Cu2ZnGeTe2Se2 (space group Fmm2)
functional: HSE06 hybrid DFT
remark: doubtful: it includes the strain energy of another functional's geometry
energy of mixing from Cu2ZnGeTe4 and Cu2ZnGeSe4 in the I-42m structure: 22.20 meV/atom